Simulation summary

a-HfO2 (6.7 OH nm⁻²) bearing Mo(cht)(CO)2* from Mo(cht)(CO)3 → Mo(cht)(CO)2* + CO, reaction Mo(cht)(CO)2* + H2 → Mo(cht)(CO)2(H2) (which leaves the surface), cell footprint 1.19 nm², gas pressure set to 10 Pa
functional: transition-state theory on HSE06-D3(BJ)//r2SCAN+rVV10
remark: not checked against measurements; a higher saddle may lie on the way; one patch of a glass that a learned potential made; the precursor's own reaction is doubtful; the reference surface relaxed to a lower form; the surface rearranged as it relaxed
Arrhenius activation energy of the surface reaction starting from the adsorbed state at 250 °C: 0.75 eV
log10 of the first-order rate constant for reaction of the adsorbed species, in s⁻¹, at 250 °C: 4.4
log10 of the backward rate constant (s⁻¹) at 250 °C: 7.1
log10 of the reactive sticking probability at 250 °C: -9.2

clean W(110) surface, reaction HfCl4 → HfCl3* + Cl* at a full inhibitor layer of ethanethiol (bound by EtSH → C2H5S* + ½ H2; 6.1 per nm²), less one molecule per cell,, cell footprint 1.48 nm², gas pressure set to 10 Pa
functional: transition-state theory on r2SCAN+rVV10
remark: not checked against measurements; from a constrained structure, not a true saddle; the top may be a constrained point on the way into the layer; the top of the way in, as none of the reaction's own was located; with estimated vibrations
Arrhenius activation energy of the surface reaction starting from the adsorbed state at 250 °C: 0.27 eV
log10 of the first-order pre-exponential factor for reaction of the adsorbed species in s⁻¹ at 250 °C: 11.6
log10 of the first-order rate constant for reaction of the adsorbed species, in s⁻¹, at 250 °C: 9.0
log10 of the one-way (forward) rate per site in s⁻¹ at 250 °C, with no reverse reaction: 0.7

clean TiN(100), reaction Cu(dmap)2 → Cu(dmap)* + dmap* (Cu(dmap)2 = bis(1-dimethylamino-2-propoxo)copper) at a full inhibitor layer of aniline (bound by aniline → C6H6N* + ½ H2; 4.5 per nm²), cell footprint 1.78 nm², gas pressure set to 10 Pa
functional: transition-state theory on optB88-vdW//r2SCAN+rVV10
remark: not checked against measurements; a surface atom is drawn up, over an unknown barrier; from a constrained structure, not a true saddle; its electronic state is in doubt; with estimated vibrations
Arrhenius activation energy of the surface reaction starting from the adsorbed state at 250 °C: 4.65 eV
log10 of the first-order rate constant for reaction of the adsorbed species, in s⁻¹, at 250 °C: -32.4

(101)-oriented α-cristobalite SiO2 capped with 4.9 NH2 per nm² of surface, reaction N-H* + Hf(NEtMe)4 → N-Hf(NEtMe)3* + HNEtMe (Hf(NEtMe)4 = tetrakis(ethylmethylamido)hafnium), cell footprint 1.63 nm², gas pressure set to 10 Pa
functional: transition-state theory on rev-vdW-DF2//r2SCAN+rVV10
remark: this method missed its lab check on sticking probabilities; the slab has a lower form; the surface is metastable, as it has a lower form
Arrhenius activation energy of the surface reaction starting from the adsorbed state at 250 °C: 0.31 eV
log10 of the first-order rate constant for reaction of the adsorbed species, in s⁻¹, at 250 °C: 9.1
log10 of the backward rate constant (s⁻¹) at 250 °C: 8.0
log10 of the reactive sticking probability at 250 °C: -6.3

clean Ru(0001) surface, reaction Ru(tmm)(CO)3 → C7H5O3Ru* + H* (by C-H scission; Ru(tmm)(CO)3 = tricarbonyl(trimethylenemethane)ruthenium) at a full inhibitor layer of butyltrihydroxysilane (bound by Si(nBu)(OH)3 → SiC4H11O3* + ½ H2; 5.1 per nm²), less one molecule per cell,, cell footprint 1.57 nm², gas pressure set to 10 Pa
functional: transition-state theory on r2SCAN+rVV10
remark: not checked against measurements; an unconfirmed saddle; the reference layer relaxed to a lower form; with estimated vibrations
Arrhenius activation energy of the surface reaction starting from the adsorbed state at 250 °C: 1.06 eV
log10 of the first-order pre-exponential factor for reaction of the adsorbed species in s⁻¹ at 250 °C: 12.5
log10 of the first-order rate constant for reaction of the adsorbed species, in s⁻¹, at 250 °C: 2.2
log10 of the backward rate constant (s⁻¹) at 250 °C: 6.9
log10 of the reactive sticking probability at 250 °C: -11.1